rev-vdW-DF2 predicts that CH3CH2O(ads) on W(110) (remark: this method missed its lab check) has a formation energy w.r.t. CH4(g) + H2O(g) + H2(g) of -0.09 eV.

RPBE//rev-vdW-DF2 predicts that Mo(HBr)NBr2(ads) on β-Mo2N(001) (Mo/N-term.) (remark: the same calculation in rev-vdW-DF2 missed its lab check; a bond is so stretched that an adsorbate may be little more than its pieces; some starts fell apart, so it may be short-lived) has an energy of formation from Mo(s), HBr(g), NH3(g) and H2(g) of -1.87 eV.

HISS predicts that interstitial hydrogen near the interface between HfO2 and Si(001) (0.9 Å into the Si from interface 1, the upper (001) face of Si against HfO2, bonded to 1 O at charge +1, bonded to 1 Si at charge -1, Fermi level at the VBM of Si, against H2 molecules) (remark: one site in one model; not checked against measurements) has a ΔE_f, charge state 0 of 1.53 eV and a ΔE_f, charge state -1 of 1.51 eV.

r²SCAN+rVV10//rev-vdW-DF2 gives CHCHCHC(ads) on the mixed Ni–Si termination of NiSi(010) (unit cell edges b < a < c) (remark: the same calculation in rev-vdW-DF2 missed its lab check; the surface itself rearranges) a formation energy referenced to gas-phase CH4 and H2 of 4.17 eV.

r²SCAN+rVV10//rev-vdW-DF2 gives CH2CHCHC adsorbed on tetragonal MoSi2(110) with mixed Mo/Si termination (remark: the same calculation in rev-vdW-DF2 missed its lab check) a formation energy referenced to gas-phase CH4 and H2 of 3.89 eV.

HSE06 (relaxed in HSE06) predicts that amorphous Ga-Zn-O (Ga:Zn = 1:2) containing one interstitial O2 molecule (at a site beside a void where it rests at charge 0 as a triplet O2 molecule, with O bonded to no metal, and O bonded to Zn at 2.48 Å, Fermi level at the conduction band minimum, against O2 gas) (remark: a learned potential made the glass; not checked against measurements, and a related check on crystals missed; without dispersion; one site in one model; includes a lasting rearrangement of the glass) has a ΔE_f (charge 0) of 0.33 eV and a ΔE_f (charge -2) of -1.12 eV.

optB88-vdW//rev-vdW-DF2 gives CH2NC(CH3)NC(ads) on Ru(10-15) (remark: the same calculation in rev-vdW-DF2 missed its lab check) a formation energy w.r.t. CH4(g) + NH3(g) + H2(g) of 3.44 eV.

rev-vdW-DF2 gives CH adspecies on the Si-terminated (011) surface of IrSi (cell axes b < a < c) (remark: this method missed its lab check) a formation energy referenced to gas-phase CH4 and H2 of 1.84 eV.

optB88-vdW//rev-vdW-DF2 predicts that the CH2CHCH adsorbate on a Si/Ti-terminated (131) slab of C54-type TiSi2 (bulk axes a < b < c) (remark: the same calculation in rev-vdW-DF2 missed its lab check) has a formation energy referenced to gas-phase CH4 and H2 of 2.01 eV.

r2SCAN gives a Si vacancy near the SiO2/Si(001) interface (model 3) (3.3 Å into the Si from interface 2, at a site bonded to 4 Si, Fermi level at the VBM of Si, against Si) (remark: one site in one model; a nearby site is lower; a lower state of another sort isn't counted; includes a wider rearrangement of the stack; not checked against measurements) a ΔE_f, charge state -1 of 4.20 eV.

RPBE//rev-vdW-DF2 gives SiN(C(CH3)(NCH3))(CH3) adsorbed on Ir(111) (remark: the same calculation in rev-vdW-DF2 missed its lab check) a formation energy with CH4(g), NH3(g), SiH4(g) and H2(g) as reference species of 3.75 eV.

RPBE//rev-vdW-DF2 gives Co(NO) adspecies on the Si termination of CoSi2(111) (remark: the same calculation in rev-vdW-DF2 missed its lab check) an energy of formation from Co(s), NH3(g), H2O(g) and H2(g) of 1.30 eV.

HSE06 (relaxed in HSE06) predicts that one added water molecule (whole or as two hydroxyls) in amorphous In-Ga oxide (In:Ga = 1:1) (at a site beside a void where it rests at charge 0 as two hydroxyls, with O bonded to Ga at 1.87 Å, In at 2.08 Å, and O bonded to Ga at 2.03 Å, In at 2.17 Å, Fermi level at the conduction band minimum, against water vapour) (remark: a learned potential made the glass; not checked against measurements, and a related check on crystals missed; without dispersion; one site in one model) has a ΔE_f (charge 0) of -0.57 eV.

HISS gives interstitial Cl in amorphous In-Zn-O with an In/Zn atomic ratio of 2/1 (at a site where it rests at charge -1 as a chloride ion, with Cl bonded to Zn at 2.60 Å, In at 2.62 Å, In at 2.86 Å, Fermi level at the conduction band minimum, against ½Cl2) (remark: a learned potential made the glass; not checked against measurements; one site in one model; includes a lasting rearrangement of the glass) a ΔE_f (charge -1) of -1.52 eV.

HSE06 predicts that oxygen vacancy (V_O) in amorphous indium zinc oxide with In:Zn = 1:5 (mean over sites, Fermi level at the conduction band minimum, against ½O2) (remark: a learned potential made the glass; not checked against measurements; some of its traps are shallow in r2SCAN, and may ionise in a larger cell) has a ΔE_f (charge 0) of 3.50 eV.

r²SCAN+rVV10//rev-vdW-DF2 predicts that Ta((CH3)3CN)(CH3NCH2)(N(CH3)2)2 adsorbed on N-terminated ε-TaN(10-11) (remark: the same calculation in rev-vdW-DF2 missed its lab check) has an energy of formation from Ta(s), CH4(g), NH3(g) and H2(g) of 4.32 eV.

HSE06 gives interstitial F in amorphous In-Ga-O with an In/Ga atomic ratio of 1/5 (mean over 4 sites with 2 Ga around the defect's anion, Fermi level at the conduction band minimum, against ½F2) (remark: a learned potential made the glass; not checked against measurements) a ΔE_f (charge -1) of -3.29 eV.

RPBE//rev-vdW-DF2 gives cyclo[CH(SiCl2)CHCHCHCH] adsorbed on Si-terminated ZrSi2(021) (axes c < a < b) (remark: the same calculation in rev-vdW-DF2 missed its lab check) a formation energy with HCl(g), SiH4(g), CH4(g) and H2(g) as reference species of 5.34 eV.

HSE06 predicts that interstitial oxygen in amorphous indium gallium zinc oxide (In:Ga:Zn = 1:1:4) (at a site where it rests at charge 0 as a peroxide ion, with O bonded to Zn at 2.00 Å, In at 2.23 Å, and O bonded to Zn at 1.97 Å, Zn at 1.98 Å, Fermi level at the conduction band minimum, against ½O2) (remark: a learned potential made the glass; not checked against measurements, and a related check on crystals missed; a single hole may be bound too weakly; one site in one model; includes a lasting rearrangement of the glass; a lower form of another sort isn't counted) has a ΔE_f (charge -1) of 0.07 eV.

rev-vdW-DF2 gives AlClF adspecies on the Al termination of Al3Ta(110) (remark: this method missed its lab check) an energy of formation from Al(s), HCl(g), HF(g) and H2(g) of -3.44 eV.

r²SCAN+rVV10//rev-vdW-DF2 gives atomic H coadsorbed with a pre-existing CH3 adlayer (5.6 nm⁻²) on Al-terminated RuAl(100) (1.07 nm² cell) (remark: the same calculation in rev-vdW-DF2 missed its lab check on clean surfaces) a formation energy with H2(g) as the reference state of -0.38 eV and a change in adsorbate binding energy from the clean surface (positive = weakened, negative = strengthened) of -0.28 eV.

HISS gives an extra hydrogen atom in an interstitial position near the boundary between HfO2/SiO2 and the (001) face of Si0.75Ge0.25 strained to match silicon (0.5 Å into the Si0.75Ge0.25 from interface 4, the lower (001) face of Si0.75Ge0.25 against SiO2, bonded to 1 Si at charge +1, bonded to 1 Si at charge -1, Fermi level at the VBM of Si0.75Ge0.25, against H2 molecules) (remark: one site in one model; not checked against measurements) a ΔE_f, charge state +1 of 0.44 eV, a ΔE_f, charge state 0 of 1.26 eV and a ΔE_f, charge state -1 of 1.74 eV.

r2SCAN gives interstitial O in amorphous In-Ga-Zn oxide (In:Ga:Zn = 3:2:1) (at a site where it rests at charge 0 as a peroxide ion, with O bonded to Ga at 1.93 Å, In at 2.28 Å, and O bonded to In at 2.25 Å, Fermi level at the conduction band minimum, against ½O2) (remark: a learned potential made the glass; not checked against measurements, and a related check on crystals missed; one site in one model; includes a lasting rearrangement of the glass) a ΔE_f (charge 0) of 0.51 eV.

rev-vdW-DF2 gives MoCl2 adspecies on the Si termination of Mo5Si3(110) (remark: this method missed its lab check) a formation energy E_f with respect to solid molybdenum and gaseous HCl and H2 of -2.46 eV.

RPBE//rev-vdW-DF2 gives SiH2CH2CHCH2 adsorbed on Ni-terminated δ-Ni2Si(100) (axes b < a < c) (remark: the same calculation in rev-vdW-DF2 missed its lab check) a formation energy w.r.t. CH4(g) + SiH4(g) + H2(g) of 1.73 eV.

rev-vdW-DF2 gives CH3C(CH2)O(ads) on Mo(110) (remark: this method missed its lab check) a formation energy w.r.t. CH4(g) + H2O(g) + H2(g) of 0.99 eV.

optB88-vdW//rev-vdW-DF2 predicts that Rh(CH3)(PF3)2(ads) on Rh(111) (remark: the same calculation in rev-vdW-DF2 missed its lab check) has an E_form (ref. Rh(s), CH4(g), HF(g), PH3(g), H2(g)) of -4.74 eV.

HISS gives substitutional hydrogen on an oxygen site, H_O, in amorphous indium gallium zinc oxide (In:Ga:Zn = 4:2:3) (mean over sites, Fermi level at the conduction band minimum, against ½O2 and ½H2) (remark: a learned potential made the glass; not checked against measurements; some of its traps are shallow in r2SCAN, and may ionise in a larger cell) a ΔE_f (charge -1) of 4.72 eV.

r²SCAN+rVV10//rev-vdW-DF2 gives SiBr2Cl adspecies on the Si termination of Mo3Si(110) (remark: the same calculation in rev-vdW-DF2 missed its lab check) a formation energy with HCl(g), SiH4(g), HBr(g) and H2(g) as reference species of -3.98 eV.

HSE06 gives an interstitial O2 molecule in amorphous In-Ga-Zn oxide (In:Ga:Zn = 1:3:2) (mean over sites beside voids, Fermi level at the conduction band minimum, against O2 gas) (remark: a learned potential made the glass; not checked against measurements, and a related check on crystals missed; without dispersion) a ΔE_f (charge 0) of 1.08 eV, a ΔE_f (charge -1) of 0.30 eV and a ΔE_f (charge -2) of -0.36 eV.

DD-PBE0 gives interstitial oxygen in amorphous indium gallium zinc oxide (In:Ga:Zn = 10:1:1) (at a site where it rests at charge 0 as a peroxide ion, with O bonded to In at 2.12 Å, Ga at 2.15 Å, and O bonded to In at 2.17 Å, In at 2.18 Å, Fermi level at the conduction band minimum, against ½O2) (remark: a learned potential made the glass; not checked against measurements, and a related check on crystals missed; a single hole may be bound too weakly; one site in one model; a lower form of another sort isn't counted) a ΔE_f (charge -1) of 0.20 eV.

HSE06 gives interstitial H near the interface of GeO2 on Ge(001) (4.2 Å into the Ge from interface 1, bonded to 2 Ge at charge +1, bonded to 1 Ge at charge -1, Fermi level at the VBM of Ge, against H2 molecules) (remark: one site in one model; not checked against measurements) a ΔE_f, charge state +1 of 1.17 eV and a ΔE_f, charge state 0 of 1.55 eV.